Simulation summary

NiGa2S4 (P-3m1)
functional: r²SCAN+rVV10
cell volume per atom: 19.4 A^3/atom

calcium pyrovanadate (P-1, triclinic)
functional: Boltzmann equation in r²SCAN
Wigner coherence term as a fraction of the total lattice thermal conductivity at 300 K (r2SCAN, Boltzmann transport): 23.31 %
κL,max/κL,min at 300 K (r2SCAN, BTE): 1.57
r2SCAN BTE phonon thermal conductivity κph in the direction of poorest heat conduction at 300 K: 2.01 W/mK
mean ratio of phonon line width to phonon frequency at 300 K (DFT-BTE, r2SCAN): 3.35 %
mean phonon thermal conductivity at 300 K calculated with the r2SCAN functional: 2.45 W/mK

HgZnGeTe4 (I-4, tetragonal)
functional: r²SCAN+rVV10
calculated E_gap: 0.95 eV

Rh3IrS6 (P-1, triclinic), temperature: 300
functional: r²SCAN+rVV10
κL along c at 300 K (r2SCAN-BTE): 21.45 W/mK

Zn2AlTaN4 (Pm, monoclinic)
functional: HSE
cell volume per atom: 10.8 A^3/atom

KAgSe2 (P4/mbm)
functional: r²SCAN+rVV10
enthalpy of formation: -0.57 eV/atom

Hf6CN5 (C2/m), (10-1) surface
functional: r²SCAN
WF: 2.23 eV

SrLa2MoO6 (P21/c, monoclinic)
functional: r²SCAN+U
cell volume per atom: 15.0 A^3/atom

Cs2NiO4 (Pnma, orthorhombic)
functional: r²SCAN+U
net magnetization: 0.00 μ_B/atom

HfWO5 (P-1, triclinic)
functional: r²SCANh
calculated E_gap: 4.21 eV

KSbP2S6 (P21), (100) surface
functional: r²SCAN
surface energy: 0.15 J m-2

Li10Au3Zn4GaAl2As10 (C2), (15-1) surface
functional: r²SCAN
remark: may be polar
surface energy: 0.53 J m-2

BiMn2O5 (Pbam), temperature: 300, mass of: Bi, mass: 114.8
functional: Boltzmann equation in r²SCAN+U, with Bi's mass set to 114.8
remark: without scattering by spins
average lattice thermal conductivity at 300 K (BTE, r2SCAN+U) with the atomic mass of one element changed: 5.69 W/mK
maximum directional κ_lat at T = 300 K from the phonon BTE with r²SCAN+U force constants and an artificial mass for one element: 6.66 W/mK
minimum over directions of the lattice thermal conductivity κl at 300 K from r2SCAN+U Boltzmann transport with mass substitution on one element: 4.68 W/mK
r²SCAN+U Boltzmann-transport phonon thermal conductivity anisotropy factor (maximum/minimum) at 300 K with one element's atomic mass altered: 1.42
mean lattice thermal conductivity κl at 300 K with all elements monoisotopic and one assigned a different mass (Boltzmann transport, r2SCAN with a Hubbard U): 5.72 W/mK
r²SCAN+U phonon BTE thermal conductivity in the a direction at 300 K with a modified mass for one atomic species: 4.68 W/mK

Zn3GaAl4 (R-3m, rhombohedral)
functional: G0W0@r²SCAN
τe at 2 eV (G₀W₀): 14.0 fs
mean free path for inelastic scattering of 2 eV electrons at the G0W0 level: 21.1 nm
mean free path for inelastic scattering of 5 eV electrons at the G0W0 level: 4.1 nm
G0W0 quasiparticle lifetime of holes 2 eV below the Fermi level: 11.7 fs
hole λ_inel (2 eV, G₀W₀): 15.5 nm

LiBiTe2 (R-3m, rhombohedral), temperature: 300, bands: hse06, carriers: holes, doping: 19
functional: AMSET without the carriers' screening of phonons (r²SCAN's bands fitted to HSE06's, with spin-orbit coupling)
μh (AMSET, 300 K): 19 cm²/(V s)
hole drift mobility along the second-best axis at T = 300 K from AMSET: 19 cm²/(V s)
POP share of the total hole scattering rate at 300 K (pure crystal): 98 %
polar optical phonon scattering rate of holes in the pure crystal at 300 K: 118.2 per ps
hole mobility at p = 10¹⁹ cm⁻³ and 300 K (AMSET): 17 cm²/(V s)
electrical conductivity σ computed with AMSET for 10¹⁹ cm⁻³ hole doping at 300 K: 28 S/cm

ordered Ga0.5Al0.5SiSe (P-3m1, trigonal), temperature: 300, mass of: Ga, mass: 130.0
functional: Boltzmann equation in r²SCAN+D4, with Ga's mass set to 130
directionally averaged κL at 300 K from the r2SCAN phonon BTE with one element's mass altered: 17.53 W/mK
largest eigenvalue of κ_lat (r2SCAN, phonon BTE, T = 300 K, one element's mass altered): 25.92 W/mK
κ_lat along the lowest-conductivity axis (T = 300 K, BTE, r²SCAN, mass of one atomic species changed): 0.74 W/mK
κ_lat anisotropy ratio (max/min) at 300 K from the r2SCAN phonon BTE with mass substitution on a single element: 35.01
orientationally averaged lattice thermal conductivity κl at 300 K with monoisotopic elements and mass substitution on one species (Peierls–Boltzmann equation, r2SCAN): 19.28 W/mK
mean relative phonon linewidth at 300 K (BTE, r2SCAN, one element's mass changed): 0.51 %

Li5Sr2Mg2O2F9 (P4mm)
functional: r²SCAN
decomposition energy ΔEd (compound minus competing phases): 22 meV atom⁻¹
cohesive energy: 4.85 eV/atom

spinel zinc cobaltite
functional: r²SCAN+U+rVV10
enthalpy of formation: -1.43 eV/atom

MgNiMnF6 (Pna21, orthorhombic)
functional: r²SCAN+U
bulk modulus B: 99 GPa

Sr2OsMoO6 (P21/c)
functional: r²SCAN+U
enthalpy of formation: -2.39 eV/atom

Sr2PtSb2 (Cmc21), (010) surface
functional: r²SCAN
remark: may be polar
surface energy: 0.72 J m-2

tin dioxide (Pbca, orthorhombic)
functional: r²SCAN
crystal density: 6.61 g/cm³
decomposition energy ΔEd (compound minus competing phases): 62 meV atom⁻¹
cohesive energy: 4.79 eV/atom
experimental value: SnO2 (tetragonal, P42/mnm): density = 6.85 g/cm³ (298 K), cohesive energy = 1370 kJ/mol, or 4.733 eV per atom (atomization energy at 0 K)

Bi2In3Sb4S12Cl3 (C2/m, monoclinic)
functional: r²SCAN+rVV10
static k value: 63.8

TlAg2InO4 (P-3m1)
functional: HSE
net magnetization: 0.00 μ_B/atom

CaV4O11 (Cmcm)
functional: r²SCAN
crystal density: 3.00 g/cm³
decomposition energy ΔEd (compound minus competing phases): 19 meV atom⁻¹
cohesive energy: 5.90 eV/atom

Cu(BF4)F (Pnma)
functional: HSE06, on the structure from r²SCAN+U+rVV10, of the electrons alone, at long wavelengths
double refraction: 0.071
refractive index (RI): 1.429

Pb3As4O9 (R3m, rhombohedral), temperature: 300
functional: r²SCAN
κL along c at 300 K (r2SCAN-BTE): 1.12 W/mK

MgAl2SiAs4 (I-4, tetragonal)
functional: HSE
calculated E_gap: 1.83 eV

CoGaAl (Pnma, orthorhombic)
functional: r²SCAN, for the best-conducting or the mean polarisation
remark: above a zero of ε1 at 2.16 eV that is too damped to count
lowest plasmon energy ħω_p (highest-conductivity or averaged polarization): 16.98 eV

Ba3Cu26O16 (R32, rhombohedral)
functional: r²SCAN+U
net magnetization: 0.00 μ_B/atom

PtSnO4 (P21212, orthorhombic)
functional: r²SCAN
net magnetization: 0.00 μ_B/atom

Y3Ga4Se (R-3m, rhombohedral), (0001) face
functional: r²SCAN
surface energy: 1.15 J m-2